DFT results

crystal  space group  case  experiment  method  remark  result
Sr2HfReO6  I4/m  -  -  r²SCAN  -  crystal density 8.04 g/cc; E_coh 6.43 eV per atom
LiSrVO4  I-4, no. 82  -  -  r²SCAN  -  net spin moment 0.00 Bohr magnetons per atom
K3Cu3AlF12  R-3m, no. 166  -  -  r2SCAN+rVV10  the magnetic order is undecided  net spin moment 0.05 Bohr magnetons per atom
Mn2CrVO8  Immm  -  -  r2SCAN+U  -  crystal density 4.95 g/cc
TaSe2  P-3m1, no. 164  -  TaSe2 (2H, P63/mmc): density = 8.66 g/cm³  r2SCAN+D4  -  crystal density 8.11 g/cc; energy relative to the most stable decomposition products 5 meV per atom; density of states at the Fermi level 0.42 per eV per atom
K3Co4O8  P4mm  -  -  r2SCAN+U  -  maximum local moment m_max 2.63 μB; saturation magnetization 0.01 T; magnitude of the spin polarization at the Fermi level 30 %; E(lowest non-FM order) − E(FM) -79.9 meV per magnetic atom
K4Li3As7Te7O42  P3, no. 143  -  -  r2SCAN+rVV10  -  atomic volume 13.8 A^3/atom
KBaWMoO6  F-43m  -  -  r2SCAN+U  -  maximum local moment m_max 1.63 μB; saturation magnetization 0.00 T; E(lowest non-FM order) − E(FM) -88 meV per magnetic atom
Cu2MoTe4  I-42m  -  -  r2SCAN+rVV10  -  theoretical E_gap 0.49 eV
Sn3S13  Cm, no. 8  -  -  r2SCAN+rVV10  -  E_f -0.26 eV per atom
YFe2O4  R-3m, no. 166  -  -  r2SCAN+rVV10  -  crystal density 5.12 g/cc; energy relative to the most stable decomposition products 74 meV per atom; E_coh 6.05 eV per atom; density of states at the Fermi level 0.15 per eV per atom
KSbF6  P-31c, no. 163  -  -  HSE06  -  theoretical E_gap 8.04 eV
UWB4  Pbam, no. 55  -  -  r²SCAN  -  exothermicity of the reaction with ice 1.94 eV per molecule
Sr6Ni3N  P-3m1, no. 164  -  -  r²SCAN  -  maximum local moment m_max 0.46 μB; saturation magnetization 0.00 T; magnitude of the spin polarization at the Fermi level 0.0 %; E(lowest non-FM order) − E(FM) -5 meV per magnetic atom
YFeSi2  Cmcm  no spin  -  r²SCAN  -  G-modulus 87 GPa; elastic modulus 212 GPa
HBO2  Pmn21  -  HBO2 (phase not stated): formation enthalpy = -794.25 kJ/mol (298.15 K)  HSE06  -  E_f -1.45 eV per atom
Pb2ZnF6  P31c, no. 159  -  -  PBEsol  -  net spin moment 0.00 Bohr magnetons per atom
PdAuSn8  C222, no. 21  -  -  r²SCAN  -  E_f -0.06 eV per atom
CrVO3  R-3, no. 148  -  -  r2SCAN+U  -  crystal density 5.05 g/cc
LiNb2Te4  P-3m1, no. 164  -  -  r2SCAN+D4  -  E_f -0.66 eV per atom
Ga2ZrI6  R-3, no. 148  -  -  r2SCAN+rVV10  -  E_f -0.74 eV per atom
AgTe2I  P21/c, no. 14  -  -  HSE06  -  theoretical E_gap 1.70 eV
LiCaN  Pnma, no. 62  -  -  r2SCAN+rVV10  -  crystal density 2.41 g/cc; energy relative to the most stable decomposition products -41 meV per atom; E_coh 3.69 eV per atom
EuTaWO6  P4mm  U: 5, valence: 2  -  r2SCAN+U, with Eu²⁺ and U = 5 eV  -  top of the occupied 4f states (r2SCAN+U) -1.1 eV; bottom of the unoccupied 4f states (r2SCAN+U) 9.6 eV